Simulation summary

Crystal  Symmetry  Case  Method  Remark  Result  experiment
ScSCl  Pmmn, orthorhombic  -  r²SCAN+D3(BJ)  -  V/N 23 Å^3/atom  -
PdNi2Sn4  C2/m  (110) surface, 7.8 Å film  DFT-PBEsol  -  E_vac − EF 4.5 eV  -
SrAu6Ge  R-3m  -  PET-OMat-S (machine-learned potential)  -  ΔEf -0.3 eV/atom  -
HfSiO4  I41/amd  Ru substituting for Hf, 1 in 8  DD-r²SCANH  doubtful  calculated maximum gap around the Fermi energy 4.282 eV  undoped HfSiO4 (amorphous): band gap 6.0 eV
Al5P4Sb  I-4, tetragonal  neutral antisite Al on the Sb sublattice (Al_Sb), cell size N_atoms = 40  DFT-PBEsol  -  calculated HOMO-LUMO energy gap ΔEHL 0.183 eV  -
In6Se7S  R-3m, rhombohedral  intermediate pair configuration  r²SCAN+D3(BJ)  -  DOS near EF (about ±0.4 eV) 0.169 states/eV per atom; defect–defect interaction energy (negative if attractive) -0.011 eV  -
(11-20) Mg3Ga surface  P-6m2, hexagonal  slab thickness = 9.5 Å  HISS  doubtful  DOS near EF (about ±0.2 eV) 0.348 states/eV per atom  -
VPt3S3Se5  Cm, monoclinic  ultrathin sheet, 2-layer slab  rVV10  doubtful  EA 5.3 eV  -
CuGaSiO4  I2_12_12_1, orthorhombic  neutral vacancy on the O sublattice (V_O) (next to 1 Ga and 1 Si), cell size N_atoms = 28  RS-DDH  -  calculated maximum gap around the Fermi energy 3.252 eV; calculated HOMO-LUMO energy gap ΔEHL 3.252 eV  -
(0001) Sc4RhNi2 surface  R-3m, rhombohedral  slab thickness = 21.6 Å  vdW-DF-cx  doubtful: it includes the strain energy of another functional's geometry  surface energy γ 1.2 J/m^2  -
CaCo2Si2  -  thin film exposing the (100) face, roughly 10 Å in thickness, outermost Co sites occupied by Pd  DFT (LDA)  -  DOS near EF (about ±0.2 eV) 0.628 states/eV per atom  -
ZrSiO4  I4_1/amd, tetragonal  H substituting for O (H_O), 1-in-24 replacement  DFT-r2SCAN  -  calculated maximum gap around the Fermi energy 4.276 eV; calculated HOMO-LUMO energy gap ΔEHL 0.598 eV  undoped ZrSiO4 (body-centred tetragonal, I41/amd): band gap 6.5 eV (approximate experimental value)
In5Sn  R32  neutral In vacancy (next to 9 In and 3 Sn), 24-atom cell  DFT-PBEsol  doubtful  DOS near EF (about ±0.4 eV) 0.546 states/eV per atom  -
HgZn3S3Te  P3m1, trigonal  -  DFT-r2SCAN  -  cell parameter a 4.027 Å; c-axis length 13.28 Å  -
PbHgZnS3  C2, monoclinic  -  PET-OMAD-S+D3(BJ) (machine-learned potential)  -  bulk modulus K 50 GPa  -
TiCoNiZn  I-4m2, tetragonal  Mn substituting for Co (Mn_Co), 1-in-8 replacement  DFT-PBEsol  -  substitution energy E_sub 0.8 eV  -
WTiMo2S8  Pmm2, orthorhombic  neutral vacancy on the S sublattice (V_S) (next to 2 Mo and 1 W), 24 atoms per supercell, pure elements as reference  r²SCAN+D3(BJ)-ATM+SOC  doubtful: it includes the strain energy of another functional's geometry  formation energy E_f 3.5 eV  -
(010) Zr2PtGe surface  P2_1/m, monoclinic  slab thickness = 7.8 Å  DFT-PBEsol  -  E_vac − EF 3.9 eV  -
galena (PbS)  Fm-3m  -  LMBJ  -  calculated maximum gap around the Fermi energy 1.159 eV; calculated HOMO-LUMO energy gap ΔEHL 1.159 eV  band gap 0.42 eV (NaCl type, 300 K, direct)
Sr2AuAg3Al4  C222  Sn substituting for Al (site 2 of 3), 1 in 12  DFT-HSE06  -  substitution energy E_sub -0.3 eV  -
VPd2Au2  I4/mmm  (110) surface, 7.8 Å film  PET-OMat-S (machine-learned potential)  -  surface energy γ 1.4 J/m^2  -
(110) Sc2ZrZn surface  P4/mmm, tetragonal  slab thickness = 4.5 Å  optB88-vdW  -  DOS near EF (about ±0.2 eV) 1.066 states/eV per atom  -
(110) MgHf2Zr surface  P4mm, tetragonal  slab thickness = 4.4 Å  DFT-r2SCAN  -  calculated band gap Eg 0.0 eV  -
Ba2Pt2In  C2/c, monoclinic  -  PET-MAD-S 1.6 (machine-learned potential)  -  V/N 28 Å^3/atom  -